1. theta-Al₂O₃: DFT (LDA) theoretical minimum direct band gap 5.076 eV [experimental value: Al2O3 (α (corundum), R-3c): band gap = 9.0 eV (approximate value)]
2. Pb₂TiSnO₆ (Pmm2, No. 25), biaxial ε_∥ = +1.5%, (010) plane: TPSS theoretical minimum direct band gap 1.873 eV